r²SCAN+rVV10 gives the band of the rock of NH2 bonded to Si (the higher in wavenumber of 2 such; 2 modes per cell) at the reacting site after the step N-H* + MoCl5 → N-MoCl4* + HCl on β-Si3N4(0001) functionalized with NH2 at 6.0/nm² and NH at 6.0/nm² (1.5 nm² supercell) (remark: other bonds also changed, which the equation doesn't show; the product may have lower forms) a portion of the band attributable to the stated motion of 79 %.
optB86b-vdW on r²SCAN geometries gives interstitial Ag in ZrB2 (P6/mmm) (remark: not checked against measurements; may not be converged with the cell's size; it pushes an atom of B off its site) a heat of solution of Ag from bulk silver of 9.48 eV.
HSE06 on r²SCAN geometries predicts that an O atom (bonded to 2 In and 2 Zn; 3.23 Å from the defect) at an O vacancy with one H 4.2 Å away (charge +1; as H on metal; the missing O was bonded to 3 In and 1 Zn; the metals nearest to the vacant site are In at 2.0 Å, In at 2.3 Å, In at 2.5 Å, Zn at 2.6 Å and Zn at 2.6 Å) in amorphous In-Zn oxide (In:Zn = 1:1) (remark: such values missed their lab check; a learned potential made the glass) has a NQCC C_Q for ¹⁷O of -2.22 MHz.
harmonic transition-state theory on RPBE//rev-vdW-DF2 gives Si3H8(ads) → SiH3SiH2SiH2(ads) + H(ads) on Si-terminated NiSi2(111), CH2CHCH2-precovered at 5.2 nm⁻² (1.15 nm² surface supercell) (remark: the layer has a lower arrangement that the search missed; the surface itself rearranges; the search may have missed a lower arrangement of the layer; the barrier may be too low, as DFT didn't follow the whole path) a log10 of the reactive sticking coefficient at 300 °C, neglecting site blocking by the layer of -34.1.
harmonic transition-state theory on r²SCAN+rVV10//rev-vdW-DF2 gives the reaction TaCp(NH)(CO)* → TaCp(NH)* + CO* on N-terminated ε-TaN(10-11) (remark: the same calculation in rev-vdW-DF2 missed its lab check on barriers) a log10(k_f/s⁻¹) at 200 °C of 0.2, a log10(k_f/s⁻¹) at 300 °C of 2.5, a log10(k_f/s⁻¹) at 400 °C of 4.2 and a log10 k_b (s⁻¹ per site, unit coverages) at 300 °C of 6.5.
PBEsol on HSE06 geometries gives an interstitial vanadium atom complexed with a substitutional gold impurity in diamond cubic silicon (Fd-3m) (charge 0, spin 1, about C3v symmetry, nucleus: Si with 4 Si at 2.35 to 2.36 Å, 8.22 Å from the atom with the most spin, mean of 3 alike) (remark: the isotropic part lacks core polarization) an isotropic HFCC of ²⁹Si of 2.69 MHz and an A_dip(²⁹Si) (A∥ = A_iso + 2A_dip) of 0.55 MHz.
r²SCAN predicts that sodium at the copper position complexed with magnesium at the copper position in cuprite (cuprous oxide) (in the q = +1 charge state) has a Bader charge of one Cu atom 4.3 Å from the defect center of 0.56 e, a Bader charge of one Cu atom 4.7 Å from the defect center of 0.46 e, a 2-atom average of the Cu net atomic charge (Bader) at 5.3 Å from the defect center of 0.56 e, a 2-atom average of the Cu net atomic charge (Bader) at 5.8 Å from the defect center of 0.55 e and a Bader charge of one Cu atom 6.5 Å from the defect center of 0.56 e.
ωB97M-V/SMD//B3LYP-D4 gives the aqueous cleavage of the Ge-Ge bond of GeH(OH)2-GeH3 (a cluster model of germanium) by F⁻ with NH4⁺ (3 further explicit waters, etchant at 1 mol/L, its parts already together, direct path with no adduct) (remark: this method missed its lab check; ωB97M-V's barriers for Ge and SiGe are far above those from measured etch rates) an activation free energy at 25 °C (largest rise from the reactants or any earlier minimum) of 125.0 kJ/mol and a lg(k/s⁻¹) per bond from Eyring theory at 25 °C and c(preassociated etchant) = 1 mol/L of -9.1.
r²SCAN gives the 19 O atoms (those within 4 Å of the defect) at an O vacancy with one H 3.4 Å away (charge -1; as H on metal; the missing O was bonded to 3 In and 1 Zn; the metals nearest to the vacant site are Ga at 1.6 Å, In at 1.7 Å, In at 2.4 Å, Zn at 3.0 Å and In at 3.6 Å) in amorphous mixed oxide of indium, gallium and zinc in the atomic proportions 2:1:1 (remark: not checked against measurements; a learned potential made the glass; metals trap two of the electrons, and in HSE06 such forms are almost never as stable as charge +1; without the cell's charged background, about 0.2 eV higher per unit of positive charge) a mean initial-state O 1s core-level shift (CLS) in binding energy vs. the same atoms without the defect of -0.05 eV.
GGA-PBEsol gives the band of the Si-O stretch of OH bonded to Si (mixed with the bend of OH bonded to Si; the lower in wavenumber of 2 such; 2 modes per cell) at the reacting site after the step O-H* + SiMe3(OEt) → O-SiMe2(OEt)* + CH4 on SiO2(101) (α-cristobalite, 4.9 single silanols/nm²) (1.6 nm² supercell) (remark: not checked against measurements; the product may have lower forms; rough, from few k-points) an infrared band strength per cell, summed over the two in-plane axes of 200 km/mol.
optB88-vdW on rev-vdW-DF2 geometries predicts that an ordered monolayer of the carboxylic acid C19H38O2 (R-COOH → RCOO* + H*, R = octadecyl, H* on a surface anion) on adsorbate-free RuO2(110) (Γ = 2.55 molecules nm⁻², 1/cell) (remark: this kind of calculation missed its lab check; r2SCAN+rVV10's magnetism here may be an artefact; such changes were mostly too negative; noisy by about 0.05 eV; without spin, though the layer may be magnetic) has a work-function modification Δϕ due to the coating of -0.98 eV.
LAK on r²SCAN geometries gives an O atom (bonded to 2 Ga and 1 Zn; 2.92 Å from the defect) at an O vacancy (charge 0; the missing O was bonded to 1 In, 1 Ga and 1 Zn; nearest metals Ga at 1.6 Å, Zn at 1.6 Å, In at 1.9 Å, Ga at 3.5 Å and Ga at 3.6 Å) in a-InGaZnO4 cooled at a rate of 3 × 10¹² K/s (remark: such values missed their lab check; a learned potential made the glass) a NQCC C_Q for ¹⁷O of 4.78 MHz.
RPBE predicts that a Si dangling bond (backed by three Si, a centre of the Pb family) near the interface of HfO2/SiO2 stack on Si(110) (0.8 Å into the Si from interface 4, the lower (110) face of Si against SiO2, total charge 0, reaction: Si• + H2 → Si-H + H) (remark: one path at one site in one model; the same calculation in HSE06 missed its lab check) has a ΔE(∞), reactants and products each at infinite separation of 1.39 eV.
a mean-field microkinetic model on optB88-vdW//rev-vdW-DF2 (worse than guessing on published processes) predicts that thermal ALD of NiAl on Al-terminated NiAl(100) using Ni(CH2CHCH2)2 and then Al(C2H5)3 (doses: 10 Pa for 2 s then 100 Pa for 10 s, with 5 s purges) (remark: this model missed its lab check; growth from the precursor alone may be false; the model has no sink for the precursor's carbon, so any that stays limits growth; no growth of NiAl, with solid C favoured; that may be false, as this functional puts deposition too far uphill; the co-reactant alone keeps depositing its own metal; not yet steady) has a net Al atom uptake per ALD cycle at 300 °C of 0.017 atoms/nm² and a net Ni atom uptake per ALD cycle at 300 °C of 0.016 atoms/nm².
rev-vdW-DF2 predicts that Co(CH3N(CH3)CH2CHN(CH3)CH3)/CoSi2(110) (Co/Si-terminated) (remark: this method missed its lab check) has a reaction energy to form it from solid cobalt and gaseous CH4, NH3 and H2 of 3.55 eV.
DFT-LDA predicts that O-deficient, Tb-doped monoclinic HfO2 (P21/c), 12.5% of cation sites holding Tb and 3.12% of O sites empty for charge neutrality (stress-free, Hf28Tb4O62 SQS supercell, one configuration) (remark: not checked against measurements) has an energy above the polar orthorhombic phase (Pca2_1) of -19.4 meV per formula unit.
rev-vdW-DF2 predicts that the band of the antisymmetric deformation of CH3 bonded to two Mo and Pt (the lower in wavenumber of 2 such; one mode per cell) at the reacting site after the step Pt(MeCp)Me3 → Pt(MeCp)Me2* + Me* on bare Mo(110) (1.1 nm² cell) (remark: not checked against measurements; other bonds also changed, which the equation doesn't show; the product may have lower forms) has an infrared intensity per cell for polarization perpendicular to the surface of 0.6 km/mol.
HSE predicts that an interstitial hydrogen atom complexed with a hafnium-site vacancy in monoclinic hafnium oxide (P21/c) (total magnetic moment 1 μB for q = -2 and 0 μB for q = -3) (remark: one charge is never the lowest (negative U); the carrier changes its orbital on the way; one vibration describes it poorly; the host also self-traps holes; such barriers missed their lab check, and real ones can be far lower) has a non-radiative hole-capture barrier by Marcus theory, starting from charge state -3 of 0.00 eV.
r²SCAN molecular dynamics predicts that the recoil ejection of F from the surface of a-Al2O3 with F (reconstructed) (one trajectory with 9.44 eV imparted along the outward normal to F lying 1.58 Å below the uppermost atom and held to the surface by 2 F-Al bonds, 1.11 nm² surface cell at 0 K) (remark: a learned potential made the glass) has a potential energy gain after 60.2 fs of 7.52 eV.
r²SCAN+rVV10 predicts that SiMe3(NMe2) adsorbed on hydroxylated monoclinic ZrO2(001), with 7.5 bridging OH per nm² (coverage 0.93 × 10¹⁴ cm⁻², molecular state) has an adsorption-induced deformation energy of the surface of 0.16 eV, a molecular deformation energy on adsorption of 0.04 eV, an interaction energy (E_int) of the distorted fragments, adsorbate and surface of -1.14 eV and an adsorption energy contribution from nonlocal vdW correlation of -0.48 eV.
harmonic transition-state theory on r²SCAN+rVV10//rev-vdW-DF2 predicts that the bond-breaking step CH3CH(CH3)OH* → CH3C(CH3)OH* + hydrogen adatom on ruthenium (0001) with a preadsorbed CH2CHCH2 density of 2.9 nm⁻² (1.02 nm² surface supercell) (remark: the same calculation in rev-vdW-DF2 missed its lab check on clean surfaces' barriers; any barrier to entering the layer is left out; may be too fast, as any rise to the separated fragments isn't counted) has a log10 of the reactive sticking coefficient at 300 °C, neglecting site blocking by the layer of -4.6.
RPBE on rescaled r²SCAN geometries gives a freestanding nanowire (growth direction [100], diameter 1.47 nm) of titanium disilicide (TiSi2) (Cmcm) (42-atom Ti14Si28 repeat unit) (remark: functionals differ widely on its moments; its moments gain little, and may vanish with more k-points) a highest atom-resolved magnetic moment of 0.12 Bohr magnetons, a minimum atomic magnetic moment m_min (negative when opposite to the largest moment) of -0.01 Bohr magnetons and a Σμ_i over all atoms in the 42-atom cell of 0.24 Bohr magnetons.
RPBE on r²SCAN geometries gives vacancy-assisted rhodium migration in AlOs (Pm-3m) (Os sublattice, paired with V_Os, rich limits at the elemental references or the onset of spontaneous vacancy formation, other compounds not considered) (remark: the same calculation in r2SCAN missed its lab check; diffusion in real samples may be far faster) an activation energy of diffusion with equilibrium vacancies, Os-rich of 3.97 eV and an activation energy of diffusion with equilibrium vacancies, Al-rich of 3.24 eV.
r²SCAN+rVV10 gives a ferroelectric Pca2_1 Hf0.5Zr0.5O2(001) film sandwiched between Ta-terminated TaN(111) electrodes under short-circuit conditions (8 cation planes thick, ordered alloy, rock-salt TaN strained to fit the film, abrupt single-domain model, polarization counted from cubic fluorite, with 1/2 F added for each outermost cation at its top interface, polarized away from the top interface, at the interface that the polarization points away from) (remark: not checked against measurements; an electrode reconstructed; the film reconstructed here) an O(film)–Ta(electrode) contacts per unit interface area of 20.2 per nm², a closest O(film)···Ta(electrode) contact of 1.94 angstrom, a ⟨d⟩ of O(film)–Ta(electrode) contacts of 2.21 angstrom, a F(film)–Ta(electrode) contacts per unit interface area of 5.0 per nm², a closest F(film)···Ta(electrode) contact of 2.09 angstrom and a ⟨d⟩ of F(film)–Ta(electrode) contacts of 2.16 angstrom.